Computed values

Formula, Symmetry, System, Method, Remark, Result
"hydrogenated amorphous silicon, with 10% H (modelled as H12Si108)", -, "reaction Si-H + HCl → Si-Cl + H2 of one molecule with one Si-H bond, at one 1.49 Å bond picked for a low transition state, with the attacked Si bonded to H at 1.49, Si at 2.34, Si at 2.36 and Si at 2.37 Å, and the leaving H to 1 Si", PBE0-D3(BJ) on r2SCAN+rVV10 geometries, the same calculation in r2SCAN+rVV10 missed its lab check on reaction energies; a learned potential made the glass; some cells of the glass have a lower form, "E_products − E_reactants (free molecule and empty glass as reactants, byproduct removed to the gas phase) 0.04 eV"
near-interface N_Si in the SiO2/Si(001) system, -, "8.9 Å into the Si from interface 1, at a site bonded to 4 Si", hybrid DFT (HSE06), one site in one model; this method missed its lab check, "unrelaxed charge transition level (0 → -1, initial-state geometry) with respect to the valence band top of Si 1.13 eV; structural relaxation energy after vertical charging, q = 0 to q = -1 0.21 eV; unrelaxed charge transition level (-1 → 0, initial-state geometry) with respect to the valence band top of Si 0.62 eV; structural relaxation energy after vertical charging, q = -1 to q = 0 0.30 eV; ΔQ between the relaxed geometries of charge states 0 and -1 2.2 amu^½ Å"
cubic GaP, "F-43m, no. 216", "interstitial Li at the Ga-core 90° Lomer dislocation, Burgers vector 1/2⟨110⟩, line along ⟨110⟩, glide plane (001), core structure: 5/7 ring, one defect per 15.4 Å of line", DFT (r2SCAN), "this method missed its lab check in Si; includes the potential of a charged line, which depends on the cell; the crystal between the cell's cores is strongly sheared", binding energy to the dislocation (positive = attractive) at a Fermi level 0.34 eV above the VBM 0.85 eV; binding energy to the dislocation (positive = attractive) at a Fermi level 1.14 eV above the VBM 0.85 eV
C_O with added H near the a-Al2O3/a-In3GaZn2O8 interface, -, 5.3 Å into the amorphous In3GaZn2O8 from interface 1, HISS, one site in one model; includes a wider rearrangement of the stack; its depth differs with its charge; not checked against measurements, "E_b(H) at constant q = +4 (vs. free H atom, E_b > 0 means bound) -0.92 eV"